{"compound": "water attack on the SiN_x model cluster Si(NHSiH3)(OH)2-NHSiH3 in the aqueous phase with rupture of the Si–N bond", "system": "model with 3 extra explicit waters, reacting associatively in pure water", "method": "LC-ωPBE-D3(BJ)/SMD//B3LYP-D4", "remark": "this method missed its lab check; ωB97M-V's Si-N barriers are far below those from measured etch rates", "Gibbs energy barrier at 25 °C (largest rise from the reactants or any minimum reached first) [kJ/mol]": 91.7, "log10 of the Eyring rate per bond in s⁻¹ (25 °C, in pure water)": -3.3}